crystal; case; functional; remark; stable charge q between the valence and conduction band edges of a-In₃GaZn₂O₈ [e]
O-deficient site (V_O) with 2 H added, close to the a-Al₂O₃/a-In₃GaZn₂O₈ interface; 0.4 Å into the amorphous Al2O3 from interface 1; HSE06 hybrid DFT; "one site in one model; shallow levels aren't counted; the passivant doesn't stay bonded at the defect"; 4
Si_In defect near the interface between amorphous HfO₂ and the amorphous In₃GaZn₂O₈ beneath it; 3.3 Å into the amorphous In3GaZn2O8 from interface 1; HISS; "one site in one model; shallow levels aren't counted"; 1